compound	symmetry	method	remark	static permittivity
ScBi2AlO6	R3	LDA	-	45
ordered Al0.75Ga0.25P0.75As0.25	Amm2	PBEsol	doubtful	11